r²SCAN+U gives UCmO<sub>4</sub> (space group R-3m) a size of the spin moment per uranium atom with spin-orbit interaction included of 0.81 μB and a size of the spin moment μ<sub>S</sub> per curium atom with spin-orbit interaction included of 6.27 μB.